Calculated properties

tetragonal Hf2Zn [I4/mmm] / anisotropic Eliashberg theory in r2SCAN / anisotropic Eliashberg T_c (r2SCAN) 0.6 K
BiTeSe4 [P2/m] / Eliashberg theory (on r2SCAN's linear response, with PBEsol's spin-orbit correction) / intrinsic coherence length ξ_0 (r²SCAN, SOC-corrected where applicable) 121 nm / product λ⟨ω²⟩ of EPC constant and mean square phonon frequency in r2SCAN, with any SOC correction 72 meV² / logarithmic average phonon frequency ω_log in r2SCAN, including any spin-orbit correction 6.7 meV
orthorhombic Al2VO5 [Cmcm] / HSE06, of the electrons alone, at long wavelengths / real part of the refractive index 1.972 / refractive index anisotropy (Δn) 0.123
monoclinic Zr4N3 [C2/m] / r2SCAN / superconducting gap variation across the Fermi surface (r2SCAN, SOC-corrected where applicable) 47 % / clean-limit λ_L (r2SCAN, SOC-corrected where applicable) 60 nm / intrinsic coherence length ξ_0 (r²SCAN, SOC-corrected where applicable) 372 nm / product λ⟨ω²⟩ of EPC constant and mean square phonon frequency in r2SCAN, with any SOC correction 617 meV² / logarithmic average phonon frequency ω_log in r2SCAN, including any spin-orbit correction 27.8 meV
Zn2SeS [P-4m2] / phonons at Γ and the response to a field (r2SCAN) / total (electronic + ionic) dielectric constant passed to AMSET 9.0 / effective PO phonon energy ħω_PO 36 meV
monoclinic SrAlTaO5 [C2/c] / r2SCAN / calculated density 5.87 g/cc / cohesion energy 6.76 eV per atom
monoclinic ordered Ba0.5Sr0.5O2 [C2/m] / r2SCAN+rVV10 / magnetic moment per atom 0.00 μB per atom
tetragonal TiNi6Ga [P4/mmm], wavelength: 555, thickness: 200 / PBEsol, from the optical spectrum / intraband plasma frequency 3.03 eV
orthorhombic Pr3Mg4Tl4 [Immm] / r2SCAN / compression modulus 53 GPa
La6IrO12 [R-3] / Meep, on r2SCAN with the gap of HSE06 / extinction ratio of the wire grid at 248 nm 2.5 dB / pass-axis transmittance of the wire grid at 248 nm 91 %
RbAgPS3 [P21/c], (011) surface / r2SCAN / surface energy 0.14 J/m^2
Ta2Ni3S8 [Pbam], temperature: 300, mass of: S, mass: 79.0 / Boltzmann equation in r2SCAN, with S's mass set to 79 / coherence fraction κ_C/(κ_P + κ_C) at room temperature from r2SCAN BTE calculations with one element's mass modified 0.87 % / 4-phonon to total scattering rate ratio τ_4ph⁻¹/τ_tot⁻¹ for heat-carrying modes with one element's mass rescaled (phonon BTE, r2SCAN, 300 K) 4.1 % / mean free path above which phonons carry half of the heat at room temperature (Boltzmann transport equation, r²SCAN, altered mass for one element) 77.3 nm / BTE-calculated LTC along the a axis at room temperature using r2SCAN with one element assigned a different mass 4.37 W m-1 K-1 / b-axis lattice thermal conductivity at room temperature (BTE, r2SCAN) with the atomic mass of one element changed 3.40 W m-1 K-1 / lattice thermal conductivity along the c axis at room temperature (BTE, r2SCAN, one element's mass modified) 25.58 W m-1 K-1